Simulation summary

ZrScHg6 (space group P-6m2), neutral Sc-on-Hg antisite (site 1 of 2), 24-atom cell, from the pure elements by r2SCAN meta-GGA => E$_f$ -0.47 eV
monoclinic Ni$_2$Co$_3$Si$_{10}$ (space group No. 12), neutral Si vacancy defect (site 3 of 5), 45-atom supercell, elemental reference states by DFT-LDA (remark: doubtful: it includes the strain energy of another functional's geometry) => E$_f$ 1.92 eV
α-SnO (space group No. 129), neutral O vacancy defect, 32-atom supercell at -0.75% equibiaxial strain parallel to (001), O-rich growth conditions by DFT-LDA (remark: doubtful: it includes the strain energy of another functional's geometry) => E$_f$ 4.16 eV
hexagonal WTaS$_4$ (space group No. 187), neutral W vacancy defect, 24-atom supercell, elemental reference states by DFT-LDA (remark: doubtful: it includes the strain energy of another functional's geometry) => E$_f$ 6.50 eV
trigonal Al$_3$As$_2$Sb (space group No. 156), neutral interstitial Al, 24-atom supercell, elemental reference states by MACE-MPA-0 (machine-learned potential) => E$_f$ 1.71 eV
tetragonal TiHf$_3$O$_8$ (space group No. 121), neutral Hf vacancy defect (8-fold site), 24-atom supercell, elemental reference states by DFT (PBEsol) (remark: doubtful) => E$_f$ 16.90 eV
monoclinic TaScS$_6$ (space group No. 6), neutral S vacancy defect (site 6 of 6), 32-atom supercell, elemental reference states by PET-OMat-S+D3(BJ) (machine-learned potential) => E$_f$ 2.97 eV
monoclinic SnSi$_4$Ge$_5$ (space group No. 8), neutral Si vacancy defect (site 1 of 2), 30-atom supercell, elemental reference states by DFT (PBE) (remark: doubtful: it includes the strain energy of another functional's geometry) => E$_f$ 1.21 eV